Calculated properties

We ran r²SCAN on CaCu2F11 (space group I4/mcm) and found that its volume is 14 Å3/atom. We ran r²SCAN + spin-orbit coupling on Na4BaO3 (space group Cc) and found that its spin splitting of the valence band is 6 meV and its conduction band spin-splitting energy is 0.00 meV. When La7Ru2Sn2 (space group Imm2) is calculated with r²SCAN, the volume is 31 Å3/atom. When Ni4Sn6Y (space group I-42m) is calculated with r²SCAN, the Drude plasma frequency is 3.86 eV, the Fermi-surface rms average of vF is 5.06 ×10⁵ m/s, the electrical resistivity times electron MFP is 17.7 ×10⁻¹⁶ Ω m², the ħω_p,min is 3.25 eV, the largest principal plasma frequency is 4.14 eV and the product of bulk resistivity and mean free path (ρ0λ) along the optimal axis is 15.5 ×10⁻¹⁶ Ω m².